Simulation summary

We ran rev-vdW-DF2 on monoclinic Nb3Te4Se2 [C2/m, No. 12] and found that its E_f is -0.56 eV per atom. We ran r2SCAN+rVV10 on tetragonal CsLiZnGeP4 [I-4, No. 82] and found that its E_f is -0.44 eV per atom.